DFT results

formula; space group; system; theory; remark; result
chalcopyrite CuGaTe2; I-42d; holes; HSE06 with spin–orbit coupling; -; highest power factor normalised by the relaxation time at 900 K with a Seebeck coefficient of magnitude no less than 100 microvolts per K 32 ×10¹⁰ W/(m K² s)
KSnSb; No. 186; p-type conduction; r2SCAN with spin–orbit coupling; The undoped crystal's own electrons and holes change the coefficient by 10 μV/K or more up to 10¹⁸ per cm³ at 600 K and up to 10¹⁹ at 900 K, and the second set's often at heavier doping and lower temperature too. Those values, of which some even have their sign reversed, hang on the gap, and on giving electrons and holes the same relaxation time. r2SCAN usually makes a gap too narrow. HSE06 gives these bands a gap of 0.64 eV; highest power factor normalised by the relaxation time at 300 K with a Seebeck coefficient of magnitude no less than 100 microvolts per K 3.0 ×10¹⁰ W/(m K² s)
Nb2FePdSn2; No. 122; n-type conduction; r2SCAN with spin–orbit coupling; The undoped crystal's own electrons and holes change the coefficient by 10 μV/K or more up to 10¹⁸ per cm³ at 600 K and up to 10¹⁹ at 900 K, and the second set's often at heavier doping and lower temperature too. Those values hang on the gap, and on giving electrons and holes the same relaxation time. HSE06 gives these bands a gap of 0.81 eV; "maximum power factor per unit relaxation time (PF/τ) at 300 K 13 ×10¹⁰ W/(m K² s); maximum power factor per unit relaxation time (PF/τ) at 600 K 35 ×10¹⁰ W/(m K² s); maximum power factor per unit relaxation time (PF/τ) at 900 K 52 ×10¹⁰ W/(m K² s)"
Sr(BH4)2; No. 60; p-type conduction; r2SCAN with spin–orbit coupling; -; "maximum power factor per unit relaxation time (PF/τ) at 300 K 7.8 ×10¹⁰ W/(m K² s); maximum power factor per unit relaxation time (PF/τ) at 600 K 15 ×10¹⁰ W/(m K² s); maximum power factor per unit relaxation time (PF/τ) at 900 K 19 ×10¹⁰ W/(m K² s)"